Computed values

| formula | space group | theory | B0 [GPa] |
|---|---|---|---|
| GeSiO9P2 | P1 | r2SCAN | 63 |